Computed values

Cs2Rb2Na8AsP3 [Fmm2]
functional: r2SCAN
ΔE_mix vs. Pmm2 CsRbNa4As2 and Pmm2 CsRbNa4P2: 0.318 meV/atom